First-principles data

compound  symmetry  method  result
Cu2Au4Zn5  P2/m  r²SCAN  D(EF) 0.27 per eV per atom
Ca2MnGaO5  Pnma  r²SCAN+U  electron occupation of the 3d subshell per manganese atom 4.9; barycentre of the filled part of the Mn 3d band referenced to the Fermi energy -4.04 eV; electron occupation of the 4s subshell per gallium atom 0.5; barycentre of the filled part of the Ga 4s band referenced to the Fermi energy -6.88 eV; electron occupation of the 4p subshell per gallium atom 0.8; barycentre of the filled part of the Ga 4p band referenced to the Fermi energy -4.61 eV
cubic Nb6RuIn  Pm-3, no. 200  r²SCAN  single-crystal elastic constant C11 351 GPa; single-crystal elastic constant C12 109 GPa; single-crystal elastic constant C44 60.7 GPa
tetragonal Fe4Pt5  I4/mmm, no. 139  r²SCAN  DOS at the Fermi level (SOC included) 0.75 per eV per atom; E_coh with spin-orbit coupling 5.14 eV/atom
Ca2TbUO6  R3  r²SCAN+U  nearest-neighbour bond length d(U–O) 2.16 angstrom; nearest-neighbour bond length d(Tb–O) 2.25 angstrom; nearest-neighbour bond length d(Ca–O) 2.32 angstrom
rhombohedral RhPd2Au  R-3m, no. 166  r²SCAN  net magnetization 0.50 μB/atom
RbPbRhCl6  P312  r²SCAN  r2SCAN-calculated gap in the absence of spin-orbit effects 1.80 eV
Ba2LaTaO6  C2/m  HSE  calculated bandgap energy 5.11 eV
LiAs  P21/c  r²SCAN  single-crystal elastic constant C44 19.5 GPa; single-crystal elastic constant C55 15.6 GPa; single-crystal elastic constant C66 24.1 GPa; single-crystal elastic constant C15 3.0 GPa; single-crystal elastic constant C25 3.7 GPa; single-crystal elastic constant C35 8.0 GPa
tetragonal GdMnSi  P4/nmm, no. 129  r²SCAN  nearest-neighbour bond length d(Mn–Si) 2.55 angstrom; nearest-neighbour bond length d(Gd–Si) 3.00 angstrom
YMgSe2  R3m  r²SCAN  net magnetization 0.24 μB/atom
cubic K3HPo  Pm-3m, no. 221  r²SCAN+rVV10  electron occupation of the 3p subshell per potassium atom 6.0; potassium 3p band centre (filled states only, valence band top at zero) -13.82 eV; electron occupation of the 1s subshell per hydrogen atom 1.6; hydrogen 1s band centre (filled states only, valence band top at zero) -1.42 eV; electron occupation of the 6p subshell per polonium atom 5.3; polonium 6p band centre (filled states only, valence band top at zero) -0.48 eV